Simulation summary

| Compound | Symmetry | Functional | ωLO,max [cm^-1] |
|---|---|---|---|
| CaBiGaB₂O₇ | Cmm2, No. 35 | DFT (r2SCAN) | 1213 |